When cubic trizinc diantimonide [Pn-3m] is calculated with DFT (r2SCAN), the volume per atom is 24.8 Å3/atom.